a freestanding (101)-oriented rutile TiO2 (P42/mnm) film 6 cation layers thick (2×1 cell, with 2 × (O replaced by 2 F) on each face per 50 Å² cell) was studied in r2SCAN+rVV10 (remark: not checked against measurements), where its mean bond length of O bound to 3 cations (at the surface) equals 1.97 Å and its mean Bader charge of O bound to 3 cations (at the surface) equals -1.19 e.